[r2SCAN] Nb2Cr3B4 [P21/c]: elastic stiffness C46 = 2.5 GPa
[r2SCAN] La3CuAg [Cmcm]: elastic stiffness C44 = 21.3 GPa, elastic stiffness C55 = 20.5 GPa, elastic stiffness C66 = 21.8 GPa